First-principles data

When SbI₃ClF₇ (P1) is calculated with PBEsol+D3 (remark: doubtful: it includes the strain energy of another functional's geometry), the ΔE_mix vs. P-1 SbI₃Cl₈ and P-1 SbI₃F₈ is 24.45 meV per atom.